Relaxed structures from a DFT study of these cases:
- an S vacancy with added F near the interface of amorphous HfO2 on monolayer WS2
- an S vacancy near the interface of amorphous HfO2 on monolayer WS2

They can include metastable forms and reference structures, such as a clean host or a free molecule. Learned potentials proposed many of the starting structures, and made any amorphous part.

A periodic cell (FH8Hf46O96S32W16, charge -1), relaxed in r2SCAN+rVV10:
199
Lattice="12.6808 0 0 0 10.9819 0 0 0 19.6542" pbc="T T T"
S 1.457 1.284 1.51
S 4.598 1.289 1.513
S 7.77 1.28 1.458
S 10.98 1.289 1.491
S 3.027 4.029 1.541
S 6.178 4.03 1.49
S 9.381 4.015 1.473
S 12.564 4.023 1.493
S 1.462 6.774 1.507
S 4.586 6.79 1.546
S 7.77 6.773 1.48
S 10.968 6.762 1.464
S 3.045 9.53 1.516
S 6.19 9.514 1.518
S 9.385 9.527 1.491
S 12.57 9.522 1.475
W 9.371 0.376 3.024
W 7.784 3.112 3.03
W 9.368 5.853 3.025
W 10.979 8.596 3.025
W 3.027 0.371 3.089
W 6.199 0.368 3.056
W 12.549 0.358 3.059
W 1.444 3.107 3.09
W 4.619 3.115 3.085
W 10.963 3.121 3.053
W 3.026 5.859 3.099
W 6.198 5.859 3.059
W 12.549 5.857 3.051
W 1.455 8.603 3.063
W 4.616 8.611 3.097
W 7.785 8.599 3.051
S 1.421 1.268 4.639
S 4.628 1.282 4.647
S 7.798 1.277 4.579
S 10.938 1.282 4.612
S 6.222 4.033 4.619
S 9.362 4.031 4.603
S 12.531 4.044 4.628
S 1.435 6.777 4.642
S 7.799 6.769 4.608
S 10.94 6.766 4.584
S 6.221 9.526 4.642
S 9.388 9.511 4.576
S 12.545 9.502 4.603
S 3.036 4.024 4.663
S 4.632 6.77 4.65
S 3.024 9.518 4.653
H 9.054 10.274 6.693
F 7.353 2.529 6.968
H 11.296 7.376 6.973
O 2.457 1.972 7.226
O 12.204 2.558 7.262
O 11.938 10.586 7.259
H 6.252 5.488 7.388
O 12.163 7.482 7.384
O 9.206 10.91 7.401
O 3.554 6.758 7.535
H 8.701 2.727 7.609
O 1.543 4.789 7.591
O 6.625 6.367 7.569
Hf 10.866 1.216 7.657
O 5.131 4.02 7.704
O 4.259 9.768 7.863
O 1.855 9.711 8.021
O 9.531 2.808 8.132
Hf 3.492 4.911 8.243
Hf 2.983 0.444 8.342
O 4.989 1.069 8.323
Hf 1.101 2.869 8.347
O 11.055 5.042 8.421
O 7.522 9.052 8.458
Hf 12.586 9.247 8.467
Hf 6.223 2.647 8.598
Hf 0.108 5.843 8.624
Hf 3.231 8.22 8.74
Hf 5.917 10.238 8.898
Hf 7.16 7.139 9.247
O 1.28 7.506 9.162
O 7.408 0.719 9.286
O 0.999 1.134 9.327
O 9.026 6.403 9.434
O 10.627 8.808 9.399
Hf 9.071 10.114 9.419
O 10.59 0.623 9.549
O 3.011 3.277 9.539
O 7.44 4.263 9.486
Hf 9.572 4.363 9.574
O 5.253 8.107 9.639
O 0.703 4.283 10.02
O 3.539 5.73 10.104
O 3.091 0.148 10.353
O 0.394 9.699 10.416
O 12.123 6.559 10.484
O 5.835 2.568 10.61
O 11.131 3.198 10.595
O 8.379 8.568 10.839
O 5.719 10.597 10.828
Hf 10.135 7.338 10.941
O 3.034 8.29 10.909
O 6.497 6.222 11.025
O 8.532 2.69 11.117
Hf 1.104 0.524 11.23
Hf 0.835 7.922 11.251
O 8.835 10.96 11.324
Hf 7.043 1.121 11.413
Hf 10.271 1.594 11.354
Hf 2.745 4.083 11.359
O 10.195 5.333 11.411
Hf 4.603 6.883 11.406
Hf 6.799 4.179 11.504
Hf 12.124 4.707 11.666
Hf 3.974 10.138 11.873
O 1.434 5.59 12.003
O 1.72 2.353 12.083
O 11.555 8.277 12.146
O 4.776 4.536 12.172
O 12.004 0.796 12.27
O 5.267 8.59 12.488
O 2.015 10.281 12.548
Hf 8.2 9.344 12.759
O 8.108 4.734 13.04
O 9.205 7.428 12.991
O 4.446 0.57 13.122
O 6.749 2.504 13.067
O 1.418 7.947 13.124
O 7.095 10.942 13.187
O 9.77 1.727 13.344
O 3.7 6.656 13.277
O 12.255 3.631 13.397
O 9.891 9.87 13.547
O 2.724 4.084 13.638
O 12.133 6.203 13.706
Hf 1.732 6.129 14.048
Hf 10.99 7.987 14.069
Hf 11.127 0.396 14.184
Hf 1.281 2.647 14.152
O 5.968 6.044 14.22
Hf 8.473 3.065 14.267
Hf 5.834 0.936 14.446
Hf 4.573 4.558 14.417
Hf 8.009 6.328 14.403
Hf 5.031 7.873 14.379
O 7.181 8.382 14.438
Hf 1.554 9.506 14.442
O 12.191 9.615 14.603
O 1.659 0.597 14.704
O 3.51 9.149 14.883
O 4.736 2.585 15.106
Hf 11.507 4.828 15.21
O 9.951 6.237 15.157
O 0.886 4.6 15.344
O 12.395 1.818 15.376
O 7.483 1.839 15.54
O 10.125 3.327 15.485
O 7.774 4.574 15.518
O 3.34 5.775 15.547
O 1.342 7.575 15.455
O 5.685 10.309 15.66
O 10.13 0.593 15.857
O 9.855 8.775 15.92
O 2.232 2.656 16.12
O 5.21 7.837 16.416
O 11.939 6.591 16.473
O 7.81 6.969 16.499
O 5.26 4.551 16.613
Hf 7.065 8.942 16.625
Hf 1.25 0.783 16.749
O 1.6 9.728 16.701
Hf 3.86 9.56 16.889
Hf 11.178 2.144 17.065
Hf 4.207 2.542 17.08
Hf 10.115 7.167 17.134
O 11.788 4.135 17.193
O 8.037 10.584 17.211
O 3.318 0.592 17.302
Hf 1.195 4.042 17.314
Hf 7.167 5.112 17.337
Hf 0.78 7.776 17.303
O 12.03 0.183 17.442
Hf 10.213 10.236 17.4
Hf 7.716 1.617 17.502
Hf 3.772 6.033 17.48
O 3.032 7.961 17.847
O 5.766 1.63 17.899
O 1.584 5.972 17.902
O 0.525 2.273 18.043
O 11.537 8.524 17.975
O 3.22 4.048 18.08
O 9.708 1.339 18.232
O 7.798 3.488 18.169
O 9.139 5.7 18.248
O 5.613 9.526 18.165
O 8.865 8.545 18.276
O 5.653 6.125 18.536
H 5.804 10.411 18.514
H 9.516 4.91 18.654
H 5.82 6.923 19.051
H 8.734 8.379 19.214

A periodic cell (FH8Hf46O96S32W16, charge -1), relaxed in r2SCAN+rVV10:
199
Lattice="12.6808 0 0 0 10.9819 0 0 0 19.6542" pbc="T T T"
S 1.378 1.437 1.426
S 4.54 1.444 1.425
S 7.714 1.442 1.422
S 2.958 4.18 1.45
S 6.129 4.179 1.431
S 9.313 4.166 1.446
S 12.472 4.171 1.427
S 1.377 6.911 1.406
S 4.531 6.926 1.446
S 7.71 6.922 1.424
S 10.887 6.913 1.406
S 2.977 9.679 1.391
S 6.143 9.686 1.442
S 9.314 9.703 1.433
S 12.481 9.69 1.39
S 10.897 1.447 1.453
W 1.383 8.747 2.943
W 2.96 0.516 2.986
W 6.13 0.531 2.992
W 9.298 0.534 2.996
W 12.482 0.516 2.994
W 1.373 3.266 3.001
W 4.549 3.269 2.998
W 7.714 3.269 2.993
W 10.896 3.272 3.017
W 2.957 6.012 2.999
W 6.128 6.012 2.995
W 9.298 6.012 2.982
W 12.477 6.008 2.98
W 4.55 8.755 2.976
W 7.717 8.756 2.984
W 10.91 8.754 2.957
S 1.371 1.439 4.545
S 4.544 1.44 4.547
S 1.375 6.938 4.546
S 10.884 6.929 4.525
S 2.957 9.631 4.503
S 12.5 9.648 4.52
S 9.32 9.651 4.514
S 7.706 1.442 4.563
S 10.879 1.425 4.572
S 2.965 4.185 4.572
S 6.131 4.187 4.563
S 9.296 4.192 4.565
S 12.482 4.197 4.57
S 4.546 6.934 4.561
S 7.717 6.932 4.551
S 6.131 9.673 4.557
F 2.875 0.314 6.341
H 8.996 10.069 6.705
H 11.245 7.508 6.957
H 8.984 3.411 7.197
O 11.862 10.639 7.243
O 12.038 2.546 7.342
O 12.114 7.548 7.373
O 9.111 10.758 7.368
O 2.674 2.56 7.476
H 6.231 5.438 7.45
O 6.721 6.275 7.548
Hf 10.698 1.171 7.555
O 1.449 4.844 7.668
O 3.587 6.5 7.721
O 5.331 3.865 7.848
O 8.898 2.788 7.939
O 4.302 9.734 7.928
O 1.886 9.703 8.079
Hf 3.099 0.616 8.229
O 5.177 1.086 8.274
Hf 3.509 4.545 8.297
Hf 0.954 2.938 8.437
O 10.945 4.969 8.365
Hf 12.661 9.312 8.43
O 7.542 8.934 8.521
Hf 0.018 5.872 8.611
Hf 6.594 2.581 8.688
Hf 3.226 8.161 8.67
Hf 5.955 10.177 8.888
O 1.238 7.503 9.145
O 1.067 1.096 9.214
O 7.492 0.655 9.29
Hf 7.171 6.981 9.288
Hf 9.075 10.024 9.436
O 10.461 0.697 9.455
O 9.094 6.421 9.477
O 10.671 8.814 9.458
O 7.457 4.411 9.595
O 5.295 8.017 9.628
Hf 9.58 4.382 9.662
O 2.893 3.179 9.794
O 0.498 4.292 9.943
O 3.714 5.487 10.229
O 3.145 0.141 10.324
O 0.381 9.736 10.403
O 12.145 6.551 10.537
O 5.942 2.524 10.556
O 11.101 3.17 10.624
O 3.036 8.266 10.801
O 5.772 10.546 10.822
O 8.409 8.523 10.9
O 8.547 2.638 11.035
Hf 10.18 7.338 10.993
Hf 1.204 0.537 11.154
O 6.493 6.188 11.163
Hf 0.838 7.975 11.217
Hf 10.31 1.536 11.349
Hf 4.604 6.937 11.316
O 8.873 10.905 11.349
Hf 7.098 1.041 11.447
O 10.216 5.316 11.433
Hf 2.973 4.009 11.568
Hf 6.842 4.135 11.6
Hf 12.166 4.67 11.697
Hf 3.997 10.158 11.861
O 1.48 5.382 12.044
O 12.043 0.754 12.229
O 1.764 2.282 12.165
O 11.604 8.279 12.191
O 4.916 4.198 12.393
O 5.202 8.577 12.531
O 2.025 10.229 12.505
Hf 8.242 9.277 12.804
O 9.262 7.375 13.041
O 4.494 0.591 13.092
O 6.862 2.397 13.075
O 8.188 4.653 13.084
O 1.503 7.864 13.072
O 3.743 6.498 13.17
O 7.111 10.851 13.208
O 9.797 1.681 13.33
O 12.269 3.563 13.432
O 9.931 9.821 13.576
O 12.165 6.141 13.693
O 2.783 3.997 13.778
Hf 1.78 6.059 14.035
Hf 11.043 7.93 14.109
Hf 11.174 0.347 14.162
Hf 1.308 2.571 14.181
Hf 8.525 2.988 14.323
O 6.016 5.944 14.258
Hf 8.043 6.267 14.432
Hf 5 7.723 14.363
O 7.173 8.303 14.434
Hf 1.594 9.442 14.409
Hf 5.872 0.869 14.465
Hf 4.645 4.449 14.51
O 12.239 9.573 14.609
O 1.71 0.523 14.716
O 3.538 9.075 14.881
O 4.783 2.481 15.186
Hf 11.551 4.761 15.21
O 9.98 6.145 15.182
O 12.433 1.736 15.396
O 0.929 4.557 15.373
O 1.35 7.524 15.418
O 10.172 3.247 15.511
O 3.441 5.841 15.52
O 7.508 1.768 15.577
O 7.797 4.503 15.55
O 5.693 10.292 15.704
O 10.179 0.519 15.847
O 9.896 8.694 15.916
O 2.252 2.574 16.16
O 11.973 6.541 16.448
O 5.238 7.791 16.396
O 7.84 6.909 16.509
Hf 7.075 8.876 16.605
O 5.28 4.482 16.652
O 1.633 9.656 16.692
Hf 1.267 0.703 16.762
Hf 3.889 9.496 16.882
Hf 11.207 2.075 17.077
Hf 4.221 2.438 17.141
Hf 10.154 7.094 17.142
O 11.812 4.077 17.204
O 8.064 10.509 17.202
O 3.331 0.515 17.349
Hf 1.215 3.972 17.333
Hf 0.815 7.72 17.283
Hf 7.195 5.051 17.362
Hf 10.241 10.168 17.392
O 12.055 0.111 17.464
Hf 7.729 1.538 17.542
Hf 3.798 5.982 17.485
O 3.062 7.901 17.847
O 1.619 5.913 17.885
O 5.789 1.553 17.97
O 11.584 8.453 17.969
O 0.531 2.203 18.057
O 3.241 3.989 18.084
O 9.728 1.26 18.23
O 7.82 3.421 18.186
O 5.646 9.416 18.17
O 9.164 5.638 18.259
O 8.923 8.482 18.281
O 5.682 6.111 18.527
H 5.843 10.285 18.552
H 9.544 4.845 18.655
H 5.845 6.954 18.968
H 8.779 8.286 19.212

A periodic cell (FH8Hf46O96S32W16, charge -1), relaxed in r2SCAN+rVV10:
199
Lattice="12.6808 0 0 0 10.9819 0 0 0 19.6542" pbc="T T T"
S 1.323 1.354 1.517
S 4.473 1.355 1.507
S 7.652 1.35 1.47
S 10.849 1.359 1.516
S 2.893 4.089 1.533
S 6.054 4.093 1.481
S 9.266 4.087 1.483
S 12.433 4.089 1.504
S 1.325 6.842 1.497
S 4.459 6.845 1.508
S 7.653 6.843 1.467
S 10.842 6.838 1.47
S 2.902 9.607 1.493
S 6.067 9.596 1.498
S 9.257 9.616 1.492
S 12.431 9.602 1.48
W 7.659 3.19 3.025
W 6.072 5.93 3.04
W 9.242 5.93 3.027
W 7.658 8.673 3.034
W 10.841 8.674 3.03
W 2.901 0.44 3.083
W 6.071 0.438 3.058
W 9.239 0.447 3.05
W 12.423 0.428 3.074
W 1.319 3.176 3.096
W 4.491 3.18 3.076
W 10.84 3.192 3.071
W 2.9 5.926 3.079
W 12.421 5.929 3.055
W 1.323 8.672 3.053
W 4.483 8.674 3.052
S 1.305 1.336 4.647
S 4.5 1.347 4.644
S 10.811 1.349 4.63
S 7.657 1.377 4.597
S 6.092 4.108 4.609
S 9.233 4.111 4.606
S 12.412 4.118 4.639
S 1.317 6.848 4.632
S 4.503 6.846 4.622
S 7.662 6.849 4.595
S 10.813 6.844 4.59
S 2.905 9.577 4.631
S 6.071 9.569 4.6
S 9.245 9.576 4.591
S 12.418 9.565 4.607
S 2.918 4.099 4.656
F 6.767 10.931 6.865
H 11.221 7.475 7.025
H 8.306 10.787 7.035
O 2.422 2.06 7.232
H 9.082 3.436 7.19
O 12.01 2.612 7.338
O 11.921 10.683 7.292
H 6.274 5.474 7.438
O 12.113 7.535 7.391
O 9.223 10.745 7.39
Hf 10.715 1.187 7.603
O 1.549 4.787 7.619
O 6.731 6.327 7.555
O 3.591 6.646 7.626
O 5.292 3.944 7.786
O 4.256 9.841 7.856
O 8.971 2.839 7.95
O 1.877 9.792 8.014
Hf 0.986 2.879 8.349
Hf 3.553 4.758 8.281
Hf 3.051 0.572 8.366
O 5.036 1.221 8.393
O 10.993 5.01 8.382
Hf 12.637 9.304 8.444
Hf 0.081 5.847 8.595
O 7.568 8.974 8.581
Hf 6.531 2.631 8.68
Hf 3.246 8.24 8.666
Hf 6.009 10.326 8.658
O 1.284 7.524 9.1
O 7.508 0.78 9.286
O 0.99 1.153 9.336
Hf 7.174 7.065 9.284
Hf 9.107 10.057 9.447
O 10.512 0.703 9.508
O 9.088 6.427 9.482
O 10.696 8.837 9.456
O 2.951 3.213 9.59
O 7.446 4.409 9.579
Hf 9.582 4.401 9.642
O 5.246 7.997 9.57
O 0.585 4.285 9.929
O 3.664 5.569 10.172
O 3.106 0.228 10.361
O 0.425 9.718 10.403
O 12.172 6.555 10.486
O 5.92 2.583 10.563
O 11.118 3.195 10.602
O 5.769 10.59 10.697
O 3.048 8.317 10.8
O 8.455 8.543 10.914
Hf 10.196 7.347 10.987
O 8.553 2.695 11.065
O 6.501 6.236 11.139
Hf 1.148 0.538 11.227
Hf 0.87 7.949 11.208
Hf 4.614 6.965 11.316
O 8.854 10.949 11.345
Hf 7.051 1.063 11.414
Hf 10.283 1.587 11.361
Hf 2.919 4.009 11.45
O 10.244 5.333 11.429
Hf 6.841 4.178 11.584
Hf 12.186 4.681 11.659
Hf 4.058 10.202 11.816
O 1.505 5.453 11.995
O 1.765 2.332 12.119
O 11.63 8.275 12.172
O 12.029 0.784 12.256
O 4.865 4.301 12.299
O 5.248 8.614 12.49
O 2.088 10.262 12.52
Hf 8.264 9.318 12.796
O 4.553 0.647 13.028
O 9.284 7.404 13.043
O 6.846 2.452 13.069
O 8.189 4.703 13.074
O 1.503 7.903 13.067
O 3.755 6.584 13.192
O 7.113 10.884 13.188
O 9.802 1.71 13.349
O 12.29 3.598 13.405
O 9.958 9.851 13.563
O 2.779 4.045 13.703
O 12.192 6.17 13.687
Hf 1.791 6.093 14.019
Hf 11.067 7.955 14.1
Hf 11.182 0.378 14.178
Hf 1.323 2.622 14.167
O 6.021 5.987 14.236
Hf 8.528 3.035 14.305
Hf 5.04 7.794 14.346
Hf 8.057 6.305 14.427
O 7.197 8.343 14.428
Hf 1.62 9.479 14.399
Hf 5.891 0.918 14.451
Hf 4.637 4.498 14.461
O 12.26 9.604 14.6
O 1.717 0.572 14.697
O 3.566 9.127 14.87
O 4.783 2.53 15.149
Hf 11.562 4.796 15.199
O 9.996 6.183 15.177
O 12.445 1.784 15.389
O 0.94 4.582 15.352
O 1.391 7.556 15.411
O 10.18 3.29 15.502
O 7.813 4.545 15.545
O 3.424 5.817 15.519
O 7.519 1.807 15.563
O 5.719 10.324 15.683
O 10.182 0.561 15.855
O 9.915 8.734 15.916
O 2.272 2.622 16.14
O 11.993 6.589 16.423
O 5.251 7.824 16.384
O 7.854 6.95 16.508
O 5.296 4.519 16.635
Hf 7.091 8.916 16.607
Hf 1.286 0.748 16.747
O 1.652 9.699 16.678
Hf 3.905 9.536 16.872
Hf 11.22 2.119 17.073
Hf 4.241 2.494 17.118
Hf 10.173 7.131 17.139
O 11.829 4.122 17.194
O 8.079 10.548 17.209
O 3.351 0.56 17.324
Hf 1.233 4.013 17.321
Hf 0.836 7.758 17.27
Hf 7.205 5.09 17.357
Hf 10.26 10.204 17.394
O 12.073 0.151 17.452
Hf 7.746 1.58 17.53
Hf 3.811 6.012 17.475
O 3.077 7.939 17.833
O 5.802 1.597 17.947
O 1.629 5.952 17.881
O 0.553 2.245 18.046
O 11.605 8.486 17.966
O 3.256 4.026 18.085
O 9.745 1.308 18.232
O 7.827 3.459 18.182
O 5.66 9.461 18.161
O 9.179 5.675 18.256
O 8.95 8.52 18.282
O 5.685 6.134 18.533
H 5.856 10.329 18.547
H 9.555 4.884 18.66
H 5.849 6.956 19.011
H 8.823 8.354 19.221

A periodic cell (FH8Hf46O96S32W16, charge -1), relaxed in r2SCAN+rVV10:
199
Lattice="12.6808 0 0 0 10.9819 0 0 0 19.6542" pbc="T T T"
S 1.27 1.371 1.515
S 4.424 1.372 1.5
S 7.607 1.368 1.47
S 10.799 1.377 1.521
S 2.841 4.104 1.525
S 6.008 4.109 1.475
S 9.218 4.104 1.487
S 12.38 4.106 1.505
S 1.272 6.859 1.49
S 4.411 6.86 1.496
S 7.608 6.861 1.465
S 10.791 6.856 1.471
S 2.849 9.625 1.485
S 6.018 9.616 1.492
S 9.206 9.636 1.492
S 12.377 9.621 1.478
W 7.609 3.207 3.025
W 6.022 5.947 3.033
W 9.193 5.948 3.029
W 1.272 8.69 3.046
W 4.432 8.691 3.041
W 7.606 8.691 3.032
W 10.79 8.692 3.031
W 12.374 0.445 3.075
W 2.851 0.457 3.077
W 6.021 0.456 3.054
W 9.189 0.464 3.054
W 1.268 3.193 3.094
W 4.441 3.197 3.068
W 10.791 3.209 3.076
W 2.851 5.943 3.069
W 12.371 5.947 3.053
S 1.259 1.353 4.646
S 4.45 1.365 4.637
S 7.603 1.395 4.597
S 10.764 1.365 4.635
S 2.87 4.118 4.648
S 6.039 4.127 4.603
S 9.181 4.129 4.609
S 12.365 4.137 4.64
S 1.272 6.865 4.625
S 4.452 6.864 4.611
S 7.609 6.867 4.591
S 10.765 6.863 4.592
S 2.856 9.594 4.623
S 6.015 9.586 4.594
S 9.191 9.591 4.591
S 12.369 9.58 4.605
F 6.791 10.896 6.858
H 11.238 7.469 7.024
H 8.33 10.766 7.034
O 2.439 2.05 7.228
H 9.092 3.429 7.19
O 12.029 2.604 7.336
O 11.943 10.679 7.294
H 6.293 5.463 7.439
O 12.13 7.529 7.39
O 9.246 10.731 7.392
Hf 10.732 1.18 7.603
O 1.569 4.779 7.619
O 6.752 6.315 7.554
O 3.611 6.637 7.628
O 5.312 3.935 7.787
O 8.985 2.831 7.949
O 4.276 9.832 7.854
O 1.897 9.785 8.014
Hf 1.005 2.871 8.347
Hf 3.573 4.749 8.283
Hf 3.073 0.564 8.364
O 5.061 1.21 8.386
O 11.012 5 8.381
Hf 12.657 9.297 8.443
Hf 0.1 5.839 8.594
O 7.591 8.961 8.585
Hf 6.553 2.623 8.68
Hf 3.265 8.232 8.665
Hf 6.03 10.313 8.656
O 1.303 7.516 9.098
O 7.528 0.769 9.283
O 1.01 1.146 9.336
Hf 7.195 7.051 9.284
Hf 9.128 10.047 9.449
O 10.53 0.695 9.507
O 9.11 6.419 9.483
O 10.718 8.829 9.458
O 2.972 3.203 9.589
O 7.466 4.404 9.579
Hf 9.602 4.394 9.643
O 5.267 7.989 9.568
O 0.605 4.277 9.927
O 3.686 5.56 10.173
O 3.128 0.22 10.358
O 0.446 9.711 10.403
O 12.194 6.546 10.486
O 5.941 2.574 10.561
O 11.138 3.187 10.601
O 5.789 10.581 10.696
O 3.068 8.31 10.798
O 8.478 8.535 10.916
Hf 10.218 7.338 10.988
O 8.574 2.687 11.062
O 6.52 6.228 11.142
Hf 1.169 0.53 11.225
Hf 0.89 7.941 11.207
Hf 4.634 6.96 11.314
O 8.875 10.941 11.345
Hf 7.071 1.053 11.412
Hf 10.303 1.579 11.36
Hf 2.941 4 11.45
O 10.265 5.325 11.429
Hf 6.861 4.169 11.585
Hf 12.207 4.672 11.657
Hf 4.079 10.196 11.814
O 1.527 5.443 11.994
O 1.786 2.323 12.119
O 11.652 8.267 12.172
O 12.05 0.777 12.254
O 4.886 4.288 12.3
O 5.267 8.607 12.489
O 2.109 10.255 12.519
Hf 8.286 9.31 12.797
O 4.575 0.642 13.025
O 9.306 7.396 13.044
O 6.868 2.443 13.068
O 8.21 4.694 13.074
O 1.526 7.895 13.065
O 3.776 6.574 13.19
O 7.133 10.875 13.187
O 9.823 1.703 13.348
O 12.312 3.59 13.405
O 9.98 9.843 13.563
O 2.8 4.037 13.703
O 12.214 6.162 13.687
Hf 1.813 6.084 14.018
Hf 11.089 7.947 14.1
Hf 11.204 0.371 14.176
Hf 1.345 2.614 14.166
O 6.043 5.978 14.236
Hf 8.549 3.027 14.305
Hf 5.061 7.785 14.344
Hf 5.913 0.911 14.449
Hf 8.079 6.297 14.427
O 7.218 8.335 14.427
Hf 1.641 9.471 14.398
Hf 4.658 4.49 14.461
O 12.282 9.597 14.599
O 1.739 0.565 14.696
O 3.587 9.119 14.868
O 4.804 2.522 15.149
Hf 11.584 4.788 15.198
O 10.017 6.174 15.178
O 12.466 1.776 15.388
O 0.961 4.574 15.352
O 1.412 7.549 15.409
O 10.201 3.281 15.501
O 7.835 4.538 15.546
O 3.445 5.81 15.518
O 7.54 1.798 15.562
O 5.74 10.317 15.681
O 10.204 0.552 15.854
O 9.938 8.726 15.915
O 2.293 2.614 16.139
O 12.015 6.58 16.423
O 5.273 7.816 16.382
O 7.876 6.944 16.509
O 5.316 4.511 16.635
Hf 7.112 8.909 16.604
Hf 1.308 0.74 16.745
O 1.674 9.692 16.676
Hf 3.927 9.528 16.871
Hf 11.241 2.111 17.072
Hf 4.262 2.485 17.118
Hf 10.196 7.123 17.139
O 11.851 4.113 17.193
O 8.101 10.539 17.209
O 3.372 0.551 17.323
Hf 1.255 4.005 17.32
Hf 0.858 7.75 17.269
Hf 7.225 5.084 17.358
Hf 10.282 10.196 17.392
O 12.095 0.144 17.452
Hf 7.766 1.572 17.529
Hf 3.832 6.004 17.475
O 3.098 7.931 17.831
O 5.822 1.586 17.947
O 1.652 5.944 17.881
O 0.575 2.237 18.044
O 11.63 8.478 17.965
O 3.278 4.017 18.085
O 9.764 1.302 18.229
O 7.843 3.451 18.182
O 5.683 9.451 18.159
O 9.199 5.666 18.255
O 8.978 8.513 18.284
O 5.704 6.129 18.534
H 5.879 10.318 18.546
H 9.575 4.876 18.66
H 5.868 6.953 19.007
H 8.852 8.35 19.223
